{"compound": "Ti at the fcc Cu Σ7 (111) twist GB", "system": "substitutional solute on the Cu site, 0.86 atoms nm⁻²", "method": "DFT-r2SCAN", "remark": "the solute changed the boundary's structure", "smallest distance between an titanium atom and any copper atom [Å]": 2.48, "Bader-analysis charge state of the titanium solute (negative = electrons gained) [e]": 1.38, "GB expansion along the plane normal, referenced to the clean GB [Å]": 0.02}